## ordered Ga0.75Al0.25P (No. 215), Pb incorporated on the Ga sublattice, atomically ordered alloy
r2SCAN results
Bader charge of the Pb atom (defect charge +1): 0.75 e
Bader charge of the Pb atom (defect charge 0): 0.69 e
Bader charge of the Pb atom (defect charge -1): 0.65 e

## gas-phase dissociative ionization e⁻ + Ru(MeCp)(NH2) → Ru(MeCp) + NH2⁺ + 2 e⁻
CCSD(T)//ωB97X-D3(BJ) results
remark: not checked against measurements; some of this molecule's thresholds have a large triples correction
thermochemical threshold energy at 0 K: 15.29 eV

## β-Si3N4(0001) with respective NH2 and NH surface densities of 6.0 and 6.0 nm⁻², reaction N-H* + [Cu(iPr-amd)]2 → N-Cu2(iPr-amd)* + HiPr-amd (first ligand exchange; iPr-amd = N,N'-diisopropylacetamidinato), cell area 1.50 nm²
r2SCAN+rVV10 results
zero-point correction to the adsorption energy before reaction: 0.00 eV
zero-point correction to the reaction energy (from the separated reactants to the separated products): 0.00 eV

## Si3H8/Si-terminated TaSi2(10-12) with an Br precoverage of 7.9 nm⁻², supercell area of 1.53 nm²
rev-vdW-DF2 results
remark: this method missed its lab check on clean surfaces; the surface itself rearranges; an adsorbed state may be short-lived; it may split as it lands; the layer has a lower arrangement that the search missed; may include a further rebuilding of the surface
adsorption energy (negative if bound): -0.41 eV

## B4 zinc oxide, Si incorporated on the Zn sublattice next to Cu incorporated on the Zn sublattice, defect charge +1, C1 point symmetry
PBEsol at r2SCAN's lattice results
mean distance from Si to 4 O neighbours (for the defect's Si): 1.671 Å

## SiCl4(ads) on C54-TiSi2(111) (Si-term., 13.2 F/nm² preadsorbed), supercell area of 1.36 nm²
rev-vdW-DF2 results
remark: this method missed its lab check on clean surfaces; the surface itself rearranges; the layer rearranges into a lower form than its reference; the layer has a lower arrangement that the search missed; the search may have missed a lower arrangement of the layer; may include a further rebuilding of the surface; the layer is metastable
adsorption energy (negative if bound): -0.34 eV
change in adsorption energy from the clean surface (positive if weaker): 0.05 eV

## Pt(CH3O)Cl(CO)2 + CH3OH → Pt(CH3O)2(CO)2 + HCl TS (protolysis, gas phase), spin multiplicity 1, reaction step 1/2
ωB97X-D3(BJ) results
magnitude of the imaginary frequency: 56 cm-1
total Hirshfeld charge on the first reactant's atoms: -0.11 e

## clean (001) face of HfO2 in the monoclinic phase, surface O atom (bonded to 2 Hf, and to Zr of the adsorbate; 0.1 Å above the adsorbate-free surface's top heavy atom) beside intact adsorbed ZrCl4, θ = 0.95 nm⁻²
PBEsol ΔSCF on r2SCAN+rVV10 geometries results
remark: its lab check passed, but had no case like this; the surface is metastable, as it has a lower form; partly dissociated, with a bond stretched by over 18%; a bond of the surface opens
core-level O 1s binding energy (from the vacuum level of the adsorbate-free surface, calibrated to one measured line): 535.70 eV
core-level O 1s binding-energy shift (relative to the substrate's own line): -0.48 eV

## gas-phase dissociation MnCp(CO)(N2) → Mn(CO)(N2) + Cp
r2SCAN-D4//ωB97X-D3(BJ) results
remark: not checked against measurements; a ground state's spin is unsure
bond dissociation energy at 0 K: 3.32 eV

## amorphous In-Zn oxide (In:Zn = 1:5), O atom (bonded to 1 In and 3 Zn; to 1 In and 2 Zn without the defect; 3.02 Å from the defect) at interstitial H (charge -1; as a hydroxyl; nearest metals Zn at 2.5 Å, Zn at 2.6 Å, Zn at 2.6 Å, Zn at 2.7 Å and In at 2.7 Å)
HSE06 on r2SCAN geometries results
remark: such values missed their lab check; a learned potential made the glass; it may ionize in a larger cell; metals trap two of the electrons, and in HSE06 such forms are almost never as stable as charge +1; includes a lasting rearrangement of the glass
quadrupole coupling C_Q of ¹⁷O: 1.84 MHz

## amorphous oxide with a metal composition of In:Ga:Zn = 2:1:1, O atom (neighbours Ga at 1.83 Å (which has 4 O), In at 2.10 Å (6 O), In at 2.21 Å (6 O)), undefected host, quenched structure no. 5, broadening width 1 eV, energies corrected to reproduce the experimental peak in ZnO
LAK with a full core hole on r2SCAN geometries results
remark: such values missed their lab check; a learned potential made the glass
onset of the O K-edge absorption (where the cross-section reaches 0.25 Mb): 531.74 eV
centroid of the O K-edge absorption (over 528 to 548 eV): 538.25 eV
peak energy of the O K-edge absorption (1st of 3 peaks): 533.5 eV
peak energy of the O K-edge absorption (2nd of 3 peaks): 538.6 eV
peak energy of the O K-edge absorption (3rd of 3 peaks): 541.6 eV

## reaction Ru(CH2CHCHCH2)(PhEt)* → Ru(PhEt)* + CH2CHCHCH2* on Ru(0001), PhEt: ethylbenzene
rev-vdW-DF2 results
remark: this method puts whole depositions too far uphill; a bond is so stretched that an adsorbate may be little more than its pieces
reaction energy (each species adsorbed separately): -0.68 eV

## reaction Al(C2H5)(MeCp)* → Al(MeCp)* + C2H5* on Al-terminated D023-ZrAl3(110)
harmonic transition-state theory on rev-vdW-DF2 results
remark: this method missed its lab check on barriers
log10 of the forward rate constant in s⁻¹ (200 °C): 11.7
log10 of the forward rate constant in s⁻¹ (300 °C): 11.9
log10 of the forward rate constant in s⁻¹ (400 °C): 12.0
log10 of the backward rate constant in s⁻¹ (300 °C, per site at unit coverages): 10.3

## 4H-silicon carbide, B incorporated on the Si sublattice next to B incorporated on the C sublattice, 4H polytype, charge -1, Cs symmetry, atom: the defect's B nearest to C, with 3 C and 1 B as neighbours
r2SCAN results
single-atom (Einstein) wavenumber (stiffest axis, with all other atoms held): 648 cm-1
single-atom (Einstein) wavenumber (middle axis, with all other atoms held): 637 cm-1
single-atom (Einstein) wavenumber (softest axis, with all other atoms held): 555 cm-1

## monoclinic gallium oxide, Rh incorporated on the Ga sublattice, charge +2, spin 1, on the Ga site with 6 O at a mean 2.00 Å, about Cs symmetry, nucleus: O with 1 Rh at 1.91 Å and 2 Ga at 1.91 to 2.05 Å, 1.91 Å from the atom with the most spin, mean of 2 alike
HSE06 results
principal ¹⁷O hyperfine value (smallest in size): 6.85 MHz
principal ¹⁷O hyperfine value (middle in size): 7.67 MHz
principal ¹⁷O hyperfine value (largest in size): -55.9 MHz
core-polarization part of the isotropic ¹⁷O hyperfine coupling: 17.4 MHz

## silicon-I, interstitial Li atom next to a substitutional Pt impurity, total magnetization (μB): 1 for q = 0, 2 for q = -1
HISS results
remark: the spin is unsure
mass-weighted displacement ΔQ between the charge states (0/-1): 1.47 amu^½ Å
largest displacement of an atom between the charge states (0/-1): 0.09 Å

## Q³ α-cristobalite SiO2(101) surface (4.9 SiOH nm⁻²), band of the Si-O stretch of OH bonded to Hf and Si (one mode per cell) at the reacting site before the step O-HfBr3* + NH3 → O-HfBr2(NH2)* + HBr (earlier: HfBr4 binds at O-H and loses Br as HBr), 1.6 nm² surface cell
HSE06-D3(BJ) results
remark: not checked against measurements; less sure, as it couples to atoms that were held
infrared intensity (per cell, field normal to the surface): 44 km/mol

## shorted FeCAP made of (001)-oriented Pca21 Hf0.5Zr0.5O2 and (111)-oriented, tantalum-terminated TaN electrodes, 8 cation planes thick, ordered alloy, rock-salt TaN strained to fit the film, abrupt single-domain model, polarization counted from cubic fluorite, with 1/2 O added and 1/2 H added for each outermost cation at its top interface, polarized toward the top interface, planes counted from the interface that the polarization points away from
r2SCAN+rVV10 results
remark: not checked against measurements; an electrode reconstructed
mean cation Bader charge in cation plane 1: 2.30 e
mean cation Bader charge in cation plane 2: 2.66 e
mean cation Bader charge in cation plane 3: 2.67 e
mean cation Bader charge in cation plane 4: 2.67 e
mean cation Bader charge in cation plane 5: 2.67 e
mean cation Bader charge in cation plane 6: 2.67 e

## one Cl atom replacing one O atom in amorphous In-Ga-Zn oxide (In:Ga:Zn atomic ratio 4:2:3)
HISS results
remark: a learned potential made the glass; not checked against measurements; some of the neutral vacancies are shallow in r2SCAN, and may ionise in a larger cell
standard deviation over sites of the Fermi level, counted upwards from the conduction band minimum, at which the ion takes two electrons and parts into a neutral O vacancy and a distant ion (charge +1): 0.13 eV

## beryllium selenide (BeSe) (No. 216), brittle cleavage parallel to the (110) crystallographic plane, cleavage across an interplanar gap of 1.83 Å, exposing Be and Se atoms on each side
r2SCAN+rVV10 on r2SCAN geometries results
remark: not checked against measurements
relaxed work of separation (both faces together, in the 1×1 cell): 1.417 J/m²
rigid work of separation (both faces together, unrelaxed): 2.40 J/m²
peak traction (in rigid separation, estimated at r2SCAN's peak opening): 16.1 GPa

## individual tungsten adatom on a two-monolayer pseudomorphic iridium film on Rh(111)
PBEsol results
remark: the same calculation in r2SCAN+rVV10 missed its lab check on metal adatoms; the added element's arrangement is assumed
adsorption energy from the free atom (negative if bound): -7.459 eV

## zinc-blende SiGe (F-43m), Ga on Si's site next to a vacancy of Si, an ordered alloy, charge 0, spin 1/2, about C1 symmetry, nucleus: Si with 4 Ge at 2.39 to 2.41 Å, 2.4 Å from the atom with the most spin
PBEsol on HSE06 geometries results
net spin on the atom (in its Voronoi cell): 0.035 electrons

## Al1 Mo3 (No. 223), interstitial Ar atom, ground-state configuration, 3 Mo and 2 Al around Ar, gaseous Ar as reservoir
r2SCAN results
remark: not checked against measurements
solution energy (without zero-point energy): 12.69 eV
solution energy (with zero-point energy): 12.75 eV

## hexagonal SiC (4H, P6₃mc) containing 7.6×10²⁰ Tl atoms/cm³ in place of 1.56% of the C atoms, uncharged dopants in a regular array, each on a hexagonal site next to 4 silicon atoms, r2SCAN lattice as before doping, 3m symmetry at the dopant, SOC ignored
r2SCAN results
remark: not checked against measurements; another form is close in energy, and other methods may prefer it
calculated mean energy of the second-lowest minority-spin impurity band in the gap (above the valence band edge): 1.78 eV
calculated bottom of the second-lowest minority-spin impurity band in the gap (above the valence band edge): 1.50 eV
calculated top of the second-lowest minority-spin impurity band in the gap (above the valence band edge): 2.01 eV
filling of the second-lowest minority-spin impurity band in the gap: 50 %
share on Tl of the second-lowest minority-spin impurity band in the gap: 31 %
share on Tl's neighbors of the second-lowest minority-spin impurity band in the gap: 25 %

## disilicon dinitride oxide (Si2N2O) (No. 36), Ti incorporated on the Si sublattice, total magnetic moment 2 μB for q = -2 and 1 μB for q = -3, metastable configuration at q = -2
HSE06 + one-dimensional multiphonon theory results
remark: one charge is never the lowest (negative U); the repulsion is overstated; such values missed their lab check badly, and real capture can be far faster
direct multiphonon capture cross-section at 300 K (electron capture at charge -2): 6.2e-24 cm²
direct multiphonon capture cross-section at 450 K (electron capture at charge -2): 1.3e-22 cm²
direct multiphonon capture coefficient at 300 K (electron capture at charge -2): 1.1e-16 cm³/s
activation energy of the capture cross-section near 300 K (electron capture at charge -2): 0.19 eV

## otherwise clean AlSb(110) surface, reaction C2H5* + H* → C2H6(g) (recombinative desorption) at two top atoms that face each other across a trough (Al-C2H5 and Sb-H), 1.61 nm² supercell
r2SCAN+rVV10 results
Bader charge of the reacting Al atom at the transition state: 1.88 e
Bader charge of the reacting Sb atom at the transition state: -1.40 e
Bader charge of the reacting H atom at the transition state: 0.07 e
Bader charge of the reacting C atom at the transition state: -0.65 e

## a-InGaO (In:Ga = 1:2), In atom (bonded to 6 O at 2.05 to 2.40 Å), defect-free, melt-quenched sample 8
LAK on r2SCAN geometries results
remark: such values missed their lab check, which had only other elements; a learned potential made the glass
quadrupole coupling C_Q of ¹¹⁵In: -294 MHz

## Fe_Ga near the interface of an a-SiO2 layer on a-InGaZnO4 (model #2), 4.1 Å into the a-InGaZnO4 from interface 1
HSE06 results
remark: one site in one model; shallow levels aren't counted; includes a wider rearrangement of the stack
stable charge with the Fermi level at the VBM of amorphous InGaZnO4: 2 e

## amorphous Ga-Zn oxide (Ga:Zn = 2:1), O atom (bonded to 2 Ga and 1 Zn at 1.84 to 1.93 Å), defect-free, quenched sample 8
LAK on r2SCAN geometries results
remark: such values missed their lab check; a learned potential made the glass
quadrupole coupling C_Q of ¹⁷O: 4.88 MHz

## a bilayer of GaSe-type Ga2SSe (S-Ga-Ga-Se from the bottom) on H-MoTe2 in AbA CbbC stacking, sites lettered from the bottom, anions in capitals, strained to a common lattice
optB86b-vdW results
remark: not checked against measurements
valence band maximum relative to the vacuum above: -4.885 eV
conduction band minimum relative to the vacuum above: -3.914 eV

## the gas-phase abstraction MoHCp(CO)3 + Cl → MoCp(CO)3 + HCl
ωB97X-D3(BJ) results
Mo-H distance (reacting bond in the first reactant): 1.70 Å
Mo-H Mayer bond order (reacting bond in the first reactant): 0.72
Hirshfeld charge on the Mo in the first reactant: 0.30 e

## SiH(NMe2)3 adsorbed on fluorinated rutile TiO2(110), with 5.2 terminal F and 5.2 bridging F per nm², adsorbed as the whole molecule, 0.87 per square nanometre
rev-vdW-DF2//r2SCAN+rVV10 results
remark: not checked against measurements; its spin isn't that in which it was relaxed; the gap nearly closes, so it's sensitive to the cell and method; depends on the slab's thickness; the surface is metastable, as it has a lower form; at best metastable, as a reacted form is lower in r2SCAN+rVV10
adsorption energy (negative if bound): -1.12 eV